DFT results

| crystal | symmetry | theory | bulk modulus [GPa] |
|---|---|---|---|
| tetragonal GaIn5P6 | No. 115 | PET-MAD-S 1.6+D3(BJ) (machine-learned potential) | 69 |